Simulation summary

Calculations on the (1 0 0) InPt2Pu2 surface (P4/mbm, #127) (11.3 Å thick film) with PBEsol (remark: not the ground state) yield an average nearest-neighbor distance ⟨dNN⟩ of 2.831 Å, a slab thickness between the outermost nuclei of 9.974 Å and a shortest interatomic distance of 2.785 Å. With r²SCAN, we obtain for the (110) surface of LaAgZn2 (Fm-3m) (7.2 Å film) an average nearest-neighbor distance ⟨dNN⟩ of 2.895 Å, a slab thickness between the outermost nuclei of 5.310 Å and a shortest interatomic distance of 2.842 Å.